| crystal | case | theory | remark | initial-state oxygen 1s core-electron binding energy minus its mean value in the film without defects [eV] | ΔE_B(O 1s, initial state) with respect to the same site in the defect-free cell [eV] |
|---|---|---|---|---|---|
| amorphous InGaZnO4 cooled from the melt at 270 K/ps | O atom (bonded to 2 In and 2 Zn; 3.59 Å from the defect) at an O vacancy holding one H (charge +1; as H on metal; the missing O was bonded to 1 In and 3 Zn; nearest metals Zn at 1.9 Å, Zn at 2.3 Å, In at 2.6 Å, Zn at 2.9 Å and Ga at 3.2 Å) | r²SCAN | not checked against measurements; a learned potential made the glass; includes a lasting rearrangement of the glass; without the cell's charged background, about 0.2 eV higher per unit of positive charge; with the core hole its sign may differ | -0.11 | -0.12 |